Task: estimate the r2SCAN+rVV10//rev-vdW-DF2 result for the elementary step CH2NH2* → CH2NH* + H* at the Al/Rh-terminated (110) surface of RhAl (remark: not checked against measurements).
Answer: reaction energy at infinite separation of the adsorbed species -0.13 eV

Task: estimate the ωB97M-V//r2SCAN+rVV10 result for the reaction O-H* + O-Zr(NEtMe)3* → (O)2Zr(NEtMe)2* + HNEtMe (later ligand exchange; following O-H* + Zr(NEtMe)4 → O-Zr(NEtMe)3* + HNEtMe; the grafted Zr is bonded to one O of the surface) on a-SiO2 with 4.1 OH/nm² (1.45 nm² simulation cell) (remark: not checked against measurements; one patch of a glass that a learned potential made).
Answer: energy change of reaction to the separated products at the most favorable site identified -0.15 eV

Task: estimate the rev-vdW-DF2 result for the formation of COOH* and H* from HCOOH* on the Ru(0001) slab with EtCp preadsorbed at a surface density of 1.3 nm⁻² (periodic surface cell of 1.59 square nanometres) (remark: not checked against measurements).
Answer: reaction energy at infinite separation of the adsorbed species -0.91 eV

Task: estimate the optB88-vdW//rev-vdW-DF2 result for the surface reaction SiH2(CH3)2_ads → SiH2CH3_ads + CH3_ads over Co(0001) (remark: not checked against measurements).
Answer: reaction energy at infinite separation of the adsorbed species -1.19 eV

Q: What does RPBE//rev-vdW-DF2 give for cleavage of acac* into CH3CCHC(CH3)O* and O* on Al/Co-terminated CoAl(110) (acac: acetylacetonate) (remark: not checked against measurements)?
A: The reaction energy at infinite separation of the adsorbed species is -0.24 eV.

Q: What does optB88-vdW//rev-vdW-DF2 give for AlF3* → AlF2* + F* on Mo(321) (remark: this method puts whole depositions too far uphill)?
A: The reaction energy at infinite separation of the adsorbed species is -0.12 eV.

Q: What does optB88-vdW//rev-vdW-DF2 give for AlHF* → AlH* + F* on Rh(111) (remark: this method puts whole depositions too far uphill; a bond is so stretched that an adsorbate may be little more than its pieces)?
A: The reaction energy at infinite separation of the adsorbed species is 2.19 eV.

Task: estimate the RPBE//rev-vdW-DF2 result for NH_ads + O_ads -> OH_ads + N_ads on t-MoSi2(112) (Si-terminated) (remark: not checked against measurements; the surface itself rearranges).
Answer: reaction energy at infinite separation of the adsorbed species -0.22 eV

Task: estimate the RPBE//rev-vdW-DF2 result for the reaction CHNH* → HCN* + H* on Si-terminated C49-TiSi2(021) (axes a < c < b) (remark: not checked against measurements).
Answer: reaction energy at infinite separation of the adsorbed species 0.06 eV

Q: What does rev-vdW-DF2 give for the reaction CH2C(CH2)NH* → CH2C(CH2)N* + H* on Si-terminated NiSi2(111) (remark: not checked against measurements)?
A: The reaction energy at infinite separation of the adsorbed species is 0.43 eV.

Q: What does rev-vdW-DF2 give for BHF* → BH* + F* on Ir(211) (remark: not checked against measurements)?
A: The reaction energy at infinite separation of the adsorbed species is -0.17 eV.

Q: What does HSE06-D3(BJ)//r2SCAN+rVV10 with a ωB97M-V cluster correction give for the etch step (*C)3SiH + F(g) → (*C)3Si• + HF(g) (F• taking H) on 4H-SiC(0001):H (1 H per top Si) (lateral cell size: 0.98 nm²) (remark: not checked against measurements; on the hexagonally stacked one of this polytype's two terraces)?
A: The energy of reaction for infinitely separated reactants and products is -1.81 eV, the reaction energy from separated reactants to adsorbed products is -1.93 eV and the E_des of the gaseous product is 0.13 eV.

Task: estimate the r2SCAN+rVV10//rev-vdW-DF2 result for Al(C2H5)Br2* dissociation to Al(C2H5)Br* + Br* on the (110) face of the γ phase of TiAl, Al-terminated (remark: this method puts whole depositions too far uphill; the slab's lower magnetic state isn't used).
Answer: reaction energy at infinite separation of the adsorbed species 0.11 eV

Task: estimate the ωB97M-V//r2SCAN+rVV10 with a CCSD(T) cluster correction result for the reaction Si-H* + SiH2Cl2 → Si-Cl* + SiH3Cl on hydrogen-passivated Si0.5Ge0.5(100)-(2×1) surface with a single H on every dimer atom (1.22 nm² periodic slab model) (remark: not checked against measurements; one random arrangement of the alloy).
Answer: energy of the adsorbed products relative to the separated reactants -0.28 eV, reaction energy including product desorption, relative to the separated reactants 0.01 eV and energy of desorption of the volatile product 0.30 eV

Task: estimate the optB88-vdW//rev-vdW-DF2 result for the elementary step SiF4* + * → SiF3* + F* on tetragonal WSi2(112) with Si termination (remark: not checked against measurements).
Answer: reaction energy at infinite separation of the adsorbed species -1.05 eV

Task: estimate the r2SCAN+rVV10 result for the reaction Mo(cht)(CO)3 → Mo(cht)(CO)2* + CO (Mo(cht)(CO)3 = tricarbonyl(cycloheptatriene)molybdenum) at a full inhibitor layer of ethanol (bound by EtOH + OH* → C2H5O* + H2O; 5.4 per nm²), less one molecule per cell, on a-Al2O3 (7.2 OH/nm²) (1.11 nm² periodic slab model) (remark: not checked against measurements; a spectator ligand has slipped on or left its metal; one patch of a glass that a learned potential made; the separated products may be too high; the slab has a lower form).
Answer: reaction energy including product desorption, relative to the separated reactants 1.65 eV